Simulation summary

We ran r2SCAN+rVV10 on a Ca dopant on an In site (CaIn) in thortveitite-type indium germanate (site fraction 1/6) and found that its net spin moment of the cell is 1 μB and its largest spin moment on one atom is 0.405 μB.

We ran HSE06 on a neutral vacancy on the Se sublattice (VSe) (4-fold site) in Cr3Se8 [No. 148] (simulation box of 33 atoms) and found that its net spin moment of the cell is 26.01 μB and its largest spin moment on one atom is 3.263 μB.

When a neutral vacancy on the Cd sublattice (VCd) (site 2 of 2) in Mg3Cd2ZnSe6 [No. 156] (simulation box of 48 atoms) is calculated with PBEsol, the net spin moment of the cell is 0.059 μB and the largest spin moment on one atom is 0.017 μB.

We ran vdW-DF2 on Lu substituting for Ta in wolframite InTaO4 [P2/c] (1 in 4) and found that its net spin moment of the cell is 2 μB and its largest spin moment on one atom is 0.555 μB.

We ran r2SCAN+D3(BJ)-ATM on a neutral As vacancy (site 1 of 5) in B6As5Sb [Pm] (48-atom cell) and found that its net spin moment of the cell is 1 μB and its largest spin moment on one atom is 0.300 μB.

When a Ru dopant on a Hf site (RuHf) in HfGeO4 (hafnium germanate) [No. 88] (25% Ru-doped) is calculated with WC, the net spin moment of the cell is 2 μB and the largest spin moment on one atom is 1.430 μB.

We ran r2SCAN+rVV10 on an Ag dopant on a Si site (AgSi) (site 1 of 2) in α-silicon nitride (site fraction 1/24) and found that its net spin moment of the cell is 1 μB and its largest spin moment on one atom is 0.259 μB.

When a S dopant on a F site (SF) in BaMgBiF [No. 129] (site fraction 1/8) is calculated with r2SCAN+D3(BJ) (remark: doubtful), the net spin moment of the cell is 0.993 μB.

When Mn substituting for Ge in MgGeP2 [I-42d] (1 in 8) is calculated with PBEsol, the net spin moment of the cell is 3 μB and the largest spin moment on one atom is 2.469 μB.

We ran r2SCAN+rVV10 on a neutral vacancy on the Cl sublattice (VCl) in cubic cesium sodium iron chloride (simulation box of 30 atoms) and found that its net spin moment of the cell is 14 μB and its largest spin moment on one atom is 4.018 μB.

We ran r2SCAN on neutral H at an interstitial site (H_i) in BaTiO3 (barium titanate) [No. 12] (simulation box of 30 atoms) and found that its net spin moment of the cell is 1 μB and its largest spin moment on one atom is 0.483 μB.

We ran mBEEF on an As dopant on a C site (AsC) (site 2 of 2) in Y2C3N6 [No. 12] (site fraction 1/9) and found that its net spin moment of the cell is 1 μB and its largest spin moment on one atom is 0.266 μB.

When a neutral As vacancy (site 5 of 5) in Ga4Al2PAs5 [Pm] (24-atom cell) is calculated with r2SCAN, the net spin moment of the cell is 0.925 μB and the largest spin moment on one atom is 0.097 μB.

We ran optPBE-vdW on ScAg3As2O7N [Cm] (close pair) and found that its net spin moment of the cell is 2 μB and its largest spin moment on one atom is 0.648 μB.

When an Au dopant on a Mo site (AuMo) in orthorhombic molybdenum trioxide (25% Au-doped) is calculated with r2SCAN+rVV10 (remark: doubtful: the moment doesn't fit the electron count, so bands are partly filled on this k-mesh), the net spin moment of the cell is 1.121 μB and the largest spin moment on one atom is 0.806 μB.

When a N dopant on an O site (N_O) (2-fold site) in BaVO3Cl [No. 62] (site fraction 1/24) is calculated with PBEsol, the net spin moment of the cell is 1 μB and the largest spin moment on one atom is 0.407 μB.